We ran r2SCAN on Ag4TiTa3O12 (space group R-3) and found that its magnetization M is 0.05 μB/atom.
We ran r2SCAN on gamma-CsPbI3 and found that its magnetization M is 0.00 μB/atom.
We ran PBE on LaSeI (space group #62) and found that its magnetization M is 0.00 μB/atom.
We ran r2SCAN+rVV10 on Rb2ZnBr4 (space group P21/m) and found that its magnetization M is 0.00 μB/atom.
When LiTl2AlF6 (space group #225) is calculated with r2SCAN, the magnetization M is 0.00 μB/atom.
When Cr2Be3B (space group P63/mmc) is calculated with r2SCAN, the magnetization M is 0.00 μB/atom.
When EuPdPt (space group Imma) is calculated with r2SCAN, the magnetization M is 2.34 μB/atom.
When CaPtCd2 (space group #63) is calculated with r2SCAN, the magnetization M is 0.00 μB/atom.
We ran r2SCAN on Dy2TeS2 (space group #71) (remark: 4f moments left out) and found that its magnetization M is 0.00 μB/atom.
When Rb2Li3AlS4 (space group C222) is calculated with PBE, the magnetization M is 0.00 μB/atom.
We ran r2SCAN+U on Hg2GeO4 (space group #88) and found that its magnetization M is 0.00 μB/atom.
We ran r2SCAN+U on Mn2TiO5 (space group #36) and found that its magnetization M is 1.00 μB/atom.